According to DFT-LDA, AgH4MoNSe4 (I-4) (remark: doubtful: it includes the strain energy of another functional's geometry) has an enthalpy of formation of -0.35 eV per atom.

According to r2SCAN+rVV10, In6P3AsSb2 (No. 156) (remark: doubtful: it includes the strain energy of another functional's geometry) has an enthalpy of formation of -0.25 eV per atom.

According to RPA@r2SCAN, CuGaAl (No. 216) has an enthalpy of formation of -0.14 eV per atom.

According to LAK, Zr2As2O (No. 12) (remark: doubtful: it includes the strain energy of another functional's geometry) has an enthalpy of formation of -1.71 eV per atom.

According to rVV10, ordered ZrS0.5Se1.5 (No. 12) has an enthalpy of formation of -1.41 eV per atom.

At the HSE06 hybrid DFT level, SrCaSn2Te2S2 (P2/m) shows an enthalpy of formation of -1.05 eV per atom.

At the SevenNet-l3i5+D3(BJ) (machine-learned potential) level, La3YO4F4 (No. 107) shows an enthalpy of formation of -3.94 eV per atom.

At the SCAN level, Zr3C2N (No. 139) (remark: doubtful: it includes the strain energy of another functional's geometry) shows an enthalpy of formation of -1.41 eV per atom.